Computed values

the elementary step CpH* → (Cp)* + H* over Rh(211) was studied in harmonic transition-state theory on RPBE//rev-vdW-DF2, where its log10 of the forward rate constant in s⁻¹ (200 °C) equals 6.4, its log10 of the forward rate constant in s⁻¹ (300 °C) equals 7.5, its log10 of the forward rate constant in s⁻¹ (400 °C) equals 8.4, its log10 of the backward rate constant in s⁻¹ (300 °C, per site at unit coverages) equals 5.0 and its log10 of the reaction probability per collision from the gas (300 °C) equals 0.0.
the gas-phase reaction Al(CH3CH(CH2)CH3)2(acac) → AlH(CH3CH(CH2)CH3)(acac) + CH3C(CH2)CH3 (acac: acetylacetonate) was studied in ωB97M(2)//PBE0-D3(BJ) (remark: the same calculation in ωB97M-V missed its lab check), where its reaction enthalpy at 298 K equals 106.9 kJ/mol.
missing O atom near the interface of amorphous HfO2 with amorphous InGa3Zn2O8 (1.4 Å deep in the a-InGa3Zn2O8 layer measured from interface 1, bonded to 2 Ga and 1 Hf) was studied in HISS (remark: one site in one model; the glass itself may hold the carrier; includes a wider rearrangement of the stack; not converged with the cell's size; a lower structure may be missing; the same calculation in HSE06 missed its lab check), where its transition level above valence band of amorphous InGa3Zn2O8 (+2/0) equals 3.67 eV.
Random vacancies on the Rh sublattice of RhSi (No. 62) (6.0 defects per 100 lattice sites, i.e. 12% of the Rh sublattice) was studied in r2SCAN on PBEsol geometries, where its rough share of the projected density of states at the Fermi level (on Si) equals 13 % and its rough share of the projected density of states at the Fermi level (on Rh) equals 87 %.
Within RPBE, a single Ru adatom on one layer of pseudomorphic Pt on Ir(111) (remark: not checked against measurements; the added element's arrangement is assumed) is found to have a hopping diffusion barrier in the easiest direction of 0.154 eV.
Within LAK + Boltzmann transport with a constant mean free path, thiospinel Co2CuS4 (at the r2SCAN equilibrium geometry) (remark: the same calculation in r2SCAN missed its lab check) is found to have an ordinary weak-field Hall coefficient at 295 K (negative if electron-like) of 6.04 ×10⁻¹⁰ m³/C.
Within HSE06-D3(BJ)//r2SCAN+rVV10 with a ωB97M-V cluster correction, the etch step (*Ge)3GeH + H2O(g) + NH3(g) → (*Ge)3Ge(OH) + H2(g) + NH3(g) (H2O replacing H, with NH3 as the proton's relay) on H-Ge(111) surface with each top Ge atom singly terminated (1.25 nm² supercell) (remark: r2SCAN+rVV10 missed its lab check on barriers) is found to have an activation barrier (from the adsorbed state) of 1.66 eV, a transition-state energy (relative to the separated reactants) of 1.14 eV and a reverse barrier (from the adsorbed products) of 1.37 eV.
A Ga atom (neighbours O at 1.88, 1.91 and 1.96 Å; H at 1.67 and 1.77 Å; nearest metal Zn at 3.04 Å; 1.67 Å from the defect) at an O vacancy holding two H (charge 0; as two H on metals; the missing O was bonded to 3 In and 1 Ga; nearest metals Ga at 1.7 Å, In at 2.1 Å, In at 2.3 Å, In at 2.6 Å and Zn at 3.4 Å) in glassy InGaZnO4 was studied in LAK on r2SCAN geometries (remark: such values missed their lab check; a learned potential made the glass), where its quadrupole coupling C_Q of ⁷¹Ga equals 19.4 MHz and its field-gradient asymmetry η equals 0.39.
Within r2SCAN with spin–orbit coupling, NiTe (No. 166) (at the r2SCAN equilibrium geometry) (remark: without dispersion, so weakly bound layers or chains may lie too far apart) is found to have a mean Fermi velocity of 5.07 ×10⁵ m/s.
Within transition-state theory on RPBE//r2SCAN+rVV10, the etch step (*N)2SiF2 + HF(g) + NH3(g) → (*N)SiF3 + *NH + NH3(g) (HF breaking the Si-N back bond, with NH3 as the proton's relay; once the site has reacted with 1 HF) on amorphous Si3N4 with 4.3 F and 4.3 NH per nm² (at the Si that starts bonded to F at 1.58, F at 1.58, N at 1.72 and N at 1.74 Å, whose 1.72 Å bond breaks, 1.16 nm² cell) (remark: r2SCAN+rVV10 missed its lab check on barriers; a higher saddle may lie on the way; a lower adsorbed state, with the proton already passed, may exist; its edge-sharing tetrahedra may be unusually reactive; one patch of a glass that a learned potential made; one site of one small amorphous model; the surface is metastable, as it has a lower form) is found to have a log10 of the rate constant of crossing the barrier in s⁻¹ (from the adsorbed state, 25 °C) of -3.4, a log10 of the rate constant of crossing the barrier in s⁻¹ (from the adsorbed state, 250 °C) of 3.2 and a log10 of the rate constant of crossing the barrier in s⁻¹ (from the adsorbed state, 600 °C) of 6.8.
Within r2SCAN+rVV10, one Sb atom on suspended single-layer 1H-WS2 with two vertically aligned S vacancies, one per face (where the adatom comes to rest) is found to have a Bader charge of Sb of 0.14 e, a Hirshfeld moment of Sb of 0.29 μB, a net spin moment of 1 μB and a shortest Sb-W distance of 2.78 Å.
Within rev-vdW-DF2//r2SCAN+rVV10, the reaction Al* + 3 F* + 3 Ga(NMe2)3(g) → Al vacancy + Al(NMe2)3(g) + 3 GaF(NMe2)2(g) at a top Al atom (originally bonded to 5 F) on α-AlF3(01-12) at its fivefold site (1.92 nm² cell) (remark: r2SCAN+rVV10 missed its lab check on which materials etch) is found to have an overall reaction energy per atom removed of 5.70 eV.